Calculated properties

OH-terminated amorphous SiO2 (4.1 OH nm⁻²), bis(cyclopentadienyl)dihydridomolybdenum adsorbed on a full inhibitor layer of bis(dimethylamino)dimethylsilane (bound by SiMe2(NMe2)2 + H* → SiC4H12N* + C2H7N; 2.1 per nm²), less one molecule per cell,, 1.45 nm² supercell / r2SCAN+rVV10 (remark: one patch of a glass that a learned potential made; the reference layer relaxed to a lower form; the slab has a lower form) / d_min(H_molecule–O_surface): 2.30 Å / z-position of the precursor Mo relative to the top heavy atom of the undisturbed layer: 0.0 Å / net QTAIM (Bader) charge of the adsorbed species: 0.00 e